Computed values

RuAl(110)/Ti-terminated 211 MAX-type Ti2SC(0001) by r²SCAN+rVV10 => work of separation 4.65 J/m², work of adhesion (at most twice the metal's surface energy) 4.65 J/m², contact angle 44 degrees, spacing 2.29 Å